DFT results

Fe2Co2Ni (space group I4mm, tetragonal), (100) face, 7.4 Å thick / CHGNet 0.3.0 (machine-learned potential) / surface energy: 1.58 J/m²